Simulation summary

- Hf3Zr3S2Se10 (space group Cm): vdW-DF-cx (remark: doubtful: it includes the strain energy of another functional's geometry) energy of mixing ΔE_mix (reference states: Zr3SSe5 and Hf3SSe5, both in space group P31m) -0.201 meV/atom